Simulation summary

V2FeRu in P4/mmm, 1 + 1 superlattice / PBEsol+SOC / density of electronic states g(E) within roughly 0.4 eV on either side of the Fermi level 1.229 states/eV per atom / maximum local spin moment 1.467 Bohr magnetons / maximum absolute local orbital moment 0.028 Bohr magnetons
HfTiC in R-3m, 2 + 2 superlattice / DFT (PBEsol) / formation energy -0.7 eV atom⁻¹